Compound  Space group  Functional  net magnetic moment μ [Bohr magnetons per atom]
triclinic Sr₆Nb₂O₁₁  P1  r2SCAN+rVV10  0.00